Compound  Symmetry  Functional  Result
AlGa3HgMg5  P4mm, No. 99  r2SCAN  width of the hyperbolic range of photon energy 0.00 eV; chroma C* 1; lightness L* 90; redness a* 0.00; yellowness b* -1; least plasma energy over polarisations 6.95 eV
CaPd2Zn3  P6/mmm  r2SCAN  width of the hyperbolic range of photon energy 0.00 eV; chroma C* 19; lightness L* 87; redness a* -2; yellowness b* 19; least plasma energy over polarisations 5.17 eV
Ni2NaAs2  I4/mmm, No. 139  r2SCAN  width of the hyperbolic range of photon energy 0.00 eV; chroma C* 2; lightness L* 74; redness a* -1; yellowness b* 2; least plasma energy over polarisations 4.88 eV
Mo2NbTl3S6  P-62m, No. 189  r2SCAN  width of the hyperbolic range of photon energy 0.85 eV; chroma C* 8; lightness L* 69; redness a* 1; yellowness b* -8; least plasma energy over polarisations 0.19 eV
IrYP  P-6m2, No. 187  r2SCAN  width of the hyperbolic range of photon energy 0.26 eV; chroma C* 19; lightness L* 78; redness a* 0.00; yellowness b* 19; least plasma energy over polarisations 2.77 eV
CdI2-type HfTe2  -  r2SCAN+rVV10  width of the hyperbolic range of photon energy 0.00 eV; chroma C* 27; lightness L* 73; redness a* 0.00; yellowness b* 27; share of sunlight that a flat surface absorbs 57 %
Li3Pt2Bi2  P-4m2  r2SCAN+rVV10  width of the hyperbolic range of photon energy 0.00 eV; chroma C* 38; lightness L* 76; redness a* 15; yellowness b* 35; least plasma energy over polarisations 5.81 eV
orthorhombic Ni2Ge  -  r2SCAN  width of the hyperbolic range of photon energy 0.00 eV; chroma C* 7; lightness L* 77; redness a* -2; yellowness b* 7; least plasma energy over polarisations 4.01 eV